crystal & system & theory & solution energy of Ge on the C site [eV] & C-site substitutional solution enthalpy of Ge at solute saturation [eV] & Ge_C defect relaxation volume ΔV_rel [Å³] \\
\hline
MAX-phase Zr2GaC & dilute Ge dopant & DFT (r2SCAN) & 1.28 & 2.66 & 15.2 \\